First-principles data

PBEsol predicts that N atom adsorption on the (110) surface of NiAl in No. 221 (unreconstructed, with the step along [1-11], on the vicinal (5 4 -1) surface with terraces 10.5 Å wide, one N per 9.9 Å of step, with N in the terrace's middle, bonded to 2 Ni of the terrace and 2 Al of the terrace) has a vertical distance above the unrelaxed terrace plane of 0.44 Å and a closest N-Ni contact of 1.84 Å.
DD-r2SCAN gives N on S's site in zinc-blende ZnS in F-43m (net spin 1 μB at charge +2 and 0 μB at charge +1) (remark: it has rearranged away from the named sites; such barriers missed their lab check, and real ones can be far lower) a classical thermal barrier for hole capture from the 1D configuration-coordinate model, starting charge state +1 of 0.12 eV.
HISS gives a substitutional fluorine impurity (F_O) in amorphous In-Ga-Zn-O of composition In:Ga:Zn = 2:1:1 (at an O site originally bonded to Ga at 1.87 Å, In at 2.05 Å, In at 2.14 Å) (remark: a learned potential made the glass; not checked against measurements; one site in one model) a Fermi level, counted upwards from the conduction band minimum, at which the ion takes two electrons and parts into a neutral O vacancy and a distant ion (charge +1) of 0.25 eV.
LAK on r2SCAN geometries predicts that an O atom (bonded to 1 Ga and 2 Zn; 2.46 Å from the defect) at an O vacancy holding one H (charge +1; as H on metal; the missing O was bonded to 2 Ga and 2 Zn; nearest metals Zn at 1.8 Å, Ga at 1.9 Å, Ga at 2.4 Å, Zn at 2.4 Å and Ga at 3.5 Å) in non-crystalline In–Ga–Zn oxide with [In]:[Ga]:[Zn] = 1:3:6 (remark: such values missed their lab check; a learned potential made the glass) has a nuclear quadrupole coupling constant C_Q of ¹⁷O of 3.55 MHz.
LAK with a full core hole on r2SCAN geometries gives an O atom (of a hydroxyl; neighbours In at 2.17 Å (which has 6 O), In at 2.25 Å (6 O), In at 2.25 Å (5 O); H at 0.987 Å; 0.99 Å from the defect) at interstitial H (charge +1; as a hydroxyl; nearest metals In at 2.6 Å, In at 2.7 Å, In at 2.7 Å, In at 2.8 Å and In at 2.8 Å) in In-Zn-O in the amorphous phase (In:Zn at. ratio 5:1) (remark: such values missed their lab check; a learned potential made the glass) an O K-edge NEXAFS onset shift referenced to the same atom without the defect of 2.49 eV and an O K-edge XANES centroid shift (same atom, with defect minus without) of 1.01 eV.
HSE06 gives Cu_i–Sn_Hf in monoclinic HfO2 in No. 14 (charge +2, spin 1/2, about C1 symmetry, nucleus: Hf with 7 O at 2.04 to 2.23 Å and 1 Cu at 2.56 Å, 2.56 Å from the atom with the most spin) (remark: hardly checked against measurements for such a metal; the isotropic part lacks core polarization) a ¹⁷⁷Hf Fermi contact hyperfine interaction of -5.40 MHz and an axial part (A∥ − A_iso)/2 of the ¹⁷⁷Hf hyperfine tensor of -0.31 MHz.
HSE06-D3(BJ)//r2SCAN+rVV10 gives the reaction O-Zr(C5H5)(NMe2)2* + H2O2 → O-Zr(C5H5)(NMe2)(OOH)* + HNMe2 (co-reactant's ligand exchange; following O-H* + ZrCp(NMe2)3 → O-Zr(C5H5)(NMe2)2* + HNMe2; the grafted Zr is bonded to one O of the surface) on (101) surface of α-cristobalite SiO2 with 4.9 Q³ silanols per nm² (1.63 nm² cell) a calculated thin-slab band gap including surface states before the reaction of 4.97 eV, a position of the slab's highest filled level on the vacuum scale prior to the reaction step of -5.95 eV, a slab LUMO energy relative to vacuum before the reaction step of -0.98 eV, a calculated HOMO–LUMO gap of the thin slab at the TS (including surface states) of 4.23 eV, a calculated E_LUMO − E_HOMO of the thin slab after the step (surface states counted, any volatile product removed) of 5.04 eV and a post-reaction HOMO level of the slab relative to E_vac (any gaseous by-product removed) of -6.28 eV.
RPBE on r2SCAN geometries predicts that Ti impurity in Al in No. 225 (remark: the same calculation in r2SCAN missed its lab check on differences between solutes) has an equilibrium activation energy for diffusion by the vacancy mechanism, relative to its most stable site of 1.93 eV.
r2SCAN predicts that F_O–Al_Si in zircon-type ZrSiO4 (in its lowest form at each charge) (remark: not checked against measurements) has a V_rel (q = 0) of 4.2 Å3, a strain derivative of the formation energy in charge state 0 under tensile biaxial strain in the (001) plane of -27 meV/%, a strain derivative of the defect formation energy for uniaxial stress along [100] (tensile strain positive), charge state 0, minimum over defect orientations of -40 meV/% and a strain sensitivity of the defect formation energy under [100] uniaxial tensile stress, signed maximum over orientations (q = 0) of 14 meV/%.
harmonic transition-state theory on r2SCAN+rVV10//rev-vdW-DF2 predicts that the reaction Hf(MeCp)(NH3)* → Hf(NH3)* + (MeCp)* on Hf/N-terminated HfN(100) (remark: the same calculation in rev-vdW-DF2 missed its lab check on barriers; the saddle has no imaginary mode on a rigid slab; DFT didn't follow the whole path) has a log10 of the forward rate constant in s⁻¹ at 200 °C of 1.6, a log10 of the forward rate constant in s⁻¹ at 300 °C of 3.6, a log10 of the forward rate constant in s⁻¹ at 400 °C of 5.0 and a log10 of the reverse reaction rate per site in s⁻¹ at unit coverages and 300 °C of 8.1.
r2SCAN predicts that Zn_Al–F_O in α-Al2O3 (in its lowest form at each charge) (remark: not checked against measurements) has a minimum eigenvalue of the elastic dipole tensor P(q = -2), electron chemical potential at the VBM (positive for a defect that expands the host) of 5.6 eV, a middle principal elastic dipole moment at charge -2, Fermi level at VBM (sign convention: positive expands the crystal) of 23.7 eV and a highest principal component of the elastic dipole tensor, P_max (charge state -2, Fermi level at the valence band maximum, positive for expansion of the host) of 29.1 eV.
RPBE gives isolated Ni(ads) at step B (triangular microfacet) of Co(0001) (remark: the same calculation in r2SCAN+rVV10 missed its lab check on barriers) an Ed on the upper terrace (hop mechanism) of 0.123 eV, a hopping activation energy along the base of the step of 0.314 eV, a hopping barrier for interlayer transport down the step, measured from the upper-edge site of 0.548 eV, a ΔEES for the hopping mechanism, ETS(descent) − ETS(terrace) of 0.442 eV, a step-descent barrier by exchange, from the upper step edge of 0.242 eV and a ΔEES for the exchange mechanism, ETS(descent) − ETS(terrace) of 0.136 eV.
r2SCAN+rVV10 predicts that a surface Rh atom (bonded to 9 Rh, and to Cu of the adsorbate; level with the adsorbate-free surface's top heavy atom; one of 3 alike) beside the adsorbed product of the step Cu(acac)2 → Cu(acac)* + acac* on bare Rh(111) (coverage 1.01 per nm²) (remark: the product may have lower forms) has a min. Rh-Rh bond distance of 2.63 Å, a max. Rh-Rh bond distance of 2.70 Å and a Rh–Cu(ads) bond length of 2.52 Å.
r2SCAN-D4//ωB97X-D3(BJ) gives the gas-phase ligand-exchange reaction SiCl(CH3)3 + GeH4 → SiH(CH3)3 + GeH3Cl (remark: not checked against measurements) a ΔrH(298 K) of 51.1 kJ mol⁻¹.
r2SCAN on r2SCAN+rVV10 geometries predicts that an N atom (bonded to 2 C and Zr; one of 3 alike) of intact adsorbed Zr(NMe2)4 on Si(100)-(2×1):F with F–Si–Si–F dimers (coverage 0.85 per nm²) (remark: at best metastable, as a reacted form is lower) has a Bader charge on N in the ground state of -1.29 e, a Bader charge of N with the core hole (hole charge included) of -1.21 e, a change in adsorbate Bader electron population from the ground state to the core-hole state (overestimates electron transfer) of 0.14 and a range (max − min) of N 1s shifts over like atoms in the initial-state approximation of 0.18 eV.
DD-PBE0 on HSE06 geometries gives F_i–Li_Zn in InGaZnO4 in No. 10 (Ga and Zn ordered in rows, charge -1, spin 1/2, about C1 symmetry, nucleus: Zn with 5 O at 1.97 to 2.12 Å, 2.12 Å from the atom with the most spin) a quadrupole coupling constant of ⁶⁷Zn of 11.3 MHz and a Voronoi atomic spin population ρ of -0.001 electrons.
optB88-vdW//rev-vdW-DF2 predicts that CH3* on cod-precovered Ru(0001) (1.3 cod/nm²) (1.59 nm² cell, cod: 1,5-cyclooctadiene) (remark: the same calculation in rev-vdW-DF2 missed its lab check on clean surfaces; the clean surface's cell may differ in width) has an adsorption energy difference from the bare surface (positive if weaker) of 0.31 eV.
r2SCAN+rVV10 gives the reaction N-AlMe2* + NH2 → N-AlMe(NH2)* + Me (ligand's substitution by a radical; following N-H* + AlMe3 → N-AlMe2* + CH4; the grafted Al is bonded to one N and one NH2 of the surface) on AlN(10-10), with one NH2 on each top Al and one H on each top N (0.93 nm² cell) a ZPE correction to the activation barrier, relative to the adsorbed state of 0.04 eV, a zero-point energy correction to the transition-state energy relative to the separated reactants of 0.12 eV, a ZPE correction to the adsorption energy of the unreacted adsorbed state of 0.09 eV and a ZPE contribution to the overall reaction energy, with reactants and products both at infinite separation of 0.03 eV.
binary-encounter-Bethe (BEB) theory on Hartree-Fock orbitals with an ωB97M-V threshold predicts that gaseous NbOCl3 (name: trichlorooxoniobium) (remark: not checked against measurements) has a Maxwellian EII rate coefficient at kT_e = 2 eV of 1.3e-16 m³/s.
rev-vdW-DF2 gives the band of the scissor of NH2 bonded to Si (one mode per cell) at the reacting site before the step N-H* + N-HfCl3* → (N)2HfCl2* + HCl (earlier: HfCl4 binds at N-H and loses Cl as HCl) on β-Si3N4(0001) with 6.0 NH2 and 6.0 NH per nm² (1.5 nm² cell) (remark: such values missed their lab check in r2SCAN+rVV10) a harmonic wavenumber of 1510 cm⁻¹.
HSE06 gives C on O's site next to Mg on Zr's site in monoclinic ZrO2 in P21/c (charge +1, spin 1/2, on the O site with 3 Zr at a mean 2.09 Å, about C1 symmetry, nucleus: O with 4 Zr at 2.14 to 2.33 Å, 2.62 Å from the atom with the most spin) (remark: this charge is never the stable one) an a_iso(¹⁷O) of -9.05 MHz, an anisotropic part b of the ¹⁷O hyperfine interaction (A∥ = a_iso + 2b) of -1.95 MHz, a ¹⁷O nuclear quadrupole coupling e²Qq/h of -0.96 MHz, an EFG asymmetry parameter η of 0.63, a Voronoi atomic spin population ρ of 0.017 electrons and a net s-electron spin within the atom's projector augmented-wave sphere of 0.001 electrons.
PBEsol ΔSCF on r2SCAN geometries gives Y_Zr–W_Hf in HfZrO4 in No. 7 (polar orthorhombic phase, Hf and Zr in alternate (001) planes, charge +1, atom: W with 7 O at 1.84 to 2.24 Å, part of the defect) (remark: such values missed their lab check, which had only other elements) a W 4f core-level shift with respect to W_Hf in the +2 charge state of -0.20 eV.
ωB97M-V/SMD//B3LYP-D4 predicts that cleavage of the Si-O bond of Si(OH)2-O by H2O assisted by NH3 in aqueous solution, ring Si(OH)2O(SiH2O)3 (cluster model of SiO2) (3 further explicit waters, etchant at 1 mol/L, associative path) (remark: this method missed its lab check) has a ΔG‡(25 °C, largest rise from reactants or any earlier minimum) of 62.6 kJ mol⁻¹, a log10 of the reaction rate per bond in 1/s from the Eyring equation at 25 °C with 1 M etchant of 1.8 and a log_10 of the per-bond second-order Eyring rate constant (M⁻¹ s⁻¹) at 25 °C in the dilute limit of 1.8.
r2SCAN + T-matrix and Boltzmann transport predicts that Sc_In in c-In2O3 (C2-symmetric In site, charge +2, no free-carrier scattering) (remark: this method missed its lab check on dopants that give free carriers; the defect's scattering is probably a little low) has a lattice thermal conductivity κL (300 K, 1e17 defects/cm³) of 13.4 W/mK, a kL (300 K, defect conc. 1e18 cm⁻³) of 13.4 W/mK, a lattice thermal conductivity at 300 K for a defect concentration of 1 × 10¹⁹ cm⁻³ of 13.2 W/mK, a phonon thermal conductivity at 300 K and a defect density of 1 × 10²⁰ cm⁻³ of 11.7 W/mK and a κph (T = 300 K, n_def = 1 × 10²¹ cm⁻³) of 7.43 W/mK.